First-principles data

At the the study of doping limits (r²SCAN, against HSE06's band edges) level, GaSbO4 (space group I41md) shows a p-type doping limit above the valence-band top of 1.69 eV and a n-type doping limit below the conduction-band bottom of -0.73 eV.
At the the study of doping limits (r²SCAN+rVV10, against HSE06's band edges) level, NaBeP (space group P63/mmc) shows a p-type doping limit above the valence-band top of -0.31 eV and a n-type doping limit below the conduction-band bottom of -0.52 eV.